First-principles data

formula	system	theory	remark	impurity segregation energy from the most stable site in the ruthenium bulk (negative if the impurity is bound) [eV]
interstitial C at the asymmetric 70° grain boundary (10 -6 -4 1)/(8 -6 -2 -9) in hcp Ru	site ranked 29 of 94 from the most stable by a learned potential, 0.99 solute atoms per nm²	DFT-PBEsol	not checked against measurements	-0.86